When Zr6Ga2CN in Amm2 (2 + 2 superlattice) is calculated with r2SCAN, the formation energy per atom is -1.01 eV per atom. We ran mTASK on Ba2CuAs in Fm-3m and found that its directionally averaged hole effective mass (harmonic mean) is 0.311 m₀. When Ti2Ru3BiSb in R3m ((1,1) superlattice) is calculated with HSE06, the calculated Eg is 1.05 eV. We ran HSE06 on NbMoCN in P-3m1 ((2,2) superlattice) and found that its density of states within about 0.4 eV of the Fermi energy is 0.354 states/eV per atom. We ran TASK on wurtzite MgS and found that its conduction-band effective mass is 0.32 m₀. We ran rMGGAC on WB4 in Immm and found that its density of states within about 0.4 eV of the Fermi energy is 0.089 states/eV per atom. When MgHfNbC in P2/c ((2,2) superlattice) is calculated with OFR2, the density of states within about 0.4 eV of the Fermi energy is 0.576 states/eV per atom. When Ta2Zn3Pt3 in Pmm2 ((1,1) superlattice) is calculated with PBEsol, the formation energy per atom is -0.35 eV per atom. When Rb2Sn2AsBi in P3m1 is calculated with PBEsol, the cell volume per atom is 36.3 A^3/atom. When Ru2BC in P-6m2 (2 + 2 superlattice) is calculated with PBEsol, the formation energy per atom is 0.04 eV per atom. When MoPdPt in Cmmm ((1,1) superlattice) is calculated with r2SCAN, the crystal density is 14.60 g/cm³, the average nearest-neighbor distance ⟨dNN⟩ is 2.733 Å, the a-axis lattice constant is 3.890 Å, the b-axis length is 11.93 Å, the unit-cell edge length c is 3.897 Å and the mean interatomic distance between palladium and its 12 nearest neighbouring atoms is 2.788 Å. We ran WC on Hf2Nb2C2SeS in P3m1 ((2,2) superlattice) (remark: doubtful: it includes the strain energy of another functional's geometry) and found that its formation energy per atom is -1.10 eV per atom. We ran SevenNet-l3i5 (machine-learned potential) on VPdAu in Pmmn ((2,2) superlattice) and found that its formation energy per atom is -0.14 eV per atom. We ran SevenNet-0 (machine-learned potential) on Ti10VCr in P-62m ((1,1) superlattice) and found that its elastic stiffness c44 is 21.04 GPa, its VRH Poisson's ratio is 0.433, its isotropic aggregate VP is 5.373 km/s, its S-wave velocity of the polycrystalline material is 1.848 km/s and its Debye temperature from elastic constants is 245.4 K. We ran PBEsol on MnCoSi in P63/mmc and found that its crystal density is 7.217 g/cm³, its average nearest-neighbor distance ⟨dNN⟩ is 2.327 Å, its a-axis lattice constant is 3.920 Å, its unit-cell edge length c is 4.909 Å and its mean interatomic distance between silicon and its 11 nearest neighbouring atoms is 2.468 Å. As measured, it has a = 4.03, c = 5.29 Å (hexagonal Ni2In type, 1273 K). We ran r2SCAN on ZnCdC2N4 in R-3m ((1,1) superlattice) and found that its crystal density is 4.483 g/cm³, its average nearest-neighbor distance ⟨dNN⟩ is 1.492 Å, its a-axis lattice constant is 3.390 Å, its unit-cell edge length c is 28.78 Å, its mean interatomic distance between cadmium and its 6 nearest neighbouring atoms is 2.336 Å and its mean interatomic distance between zinc and its 6 nearest neighbouring atoms is 2.227 Å. We ran PBEsol+DMFT on MnCoFe2Al8 in P4/mmm ((2,2) superlattice) and found that its calculated Eg is 0.00 eV. When PdPt2NiGe2 in P3m1 is calculated with r2SCAN, the formation energy per atom is -0.37 eV per atom. We ran r2SCAN on Cu3Ir in P63/mmc and found that its formation energy per atom is 0.14 eV per atom. When ordered Mo1.5W1.5Si in R32 ((1,1) superlattice) is calculated with PBEsol, the calculated Eg is 0.00 eV. We ran SevenNet-l3i5 (machine-learned potential) on FeCo4ZnGa2 in P4/mmm and found that its bulk modulus B is 178 GPa. When MgFePt2 in Pmmm is calculated with TPSS, the density of states within about 0.4 eV of the Fermi energy is 0.506 states/eV per atom, the spin polarization around the Fermi energy is -51.01 % and the maximum local spin moment is 3.226 Bohr magnetons. When ZrCuSi in Pnma is calculated with PBEsol, the cell volume per atom is 15.2 A^3/atom. When Sr2Ag2PBi in P3m1 is calculated with OFR2, the formation energy per atom is -0.68 eV per atom. When Sc2NiPd in P4/mmm (2 + 2 superlattice) is calculated with PBEsol, the density of states within about 0.4 eV of the Fermi energy is 0.691 states/eV per atom. We ran r2SCAN on MgAgHf2Zr2Pd2 in P4mm ((3,3) superlattice) and found that its formation energy per atom is -0.42 eV per atom. We ran r2SCAN on Ti3Ge in Pm-3n and found that its formation energy per atom is -0.44 eV per atom. We ran PBEsol on K6OSe2 in P-3m1 and found that its conduction-band effective mass is 0.29 m₀. We ran TM on ZrTiGe2O8 in I-4m2 ((1,1) superlattice) and found that its calculated Eg is 2.97 eV. We ran PET-OMAD-S (machine-learned potential) on CuAl2Ru2 in P2/c (2 + 2 superlattice) and found that its cell volume per atom is 13.3 A^3/atom. We ran PET-MAD-S 1.6 (machine-learned potential) on Ag3Au3Sn2 in Pmm2 ((1,1) superlattice) and found that its formation energy per atom is 0.01 eV per atom. When CdHgMg4S2Te3Se in Cm ((2,2) superlattice) is calculated with PBEsol, the cell volume per atom is 28.8 A^3/atom.